First-principles data

Na2AgYCl6 (space group #146) / HSE06 / computed band gap: 5.30 eV
PdAuSi (space group #216) / r2SCAN / states at Fermi level with spin-orbit coupling: 0.43 per eV per atom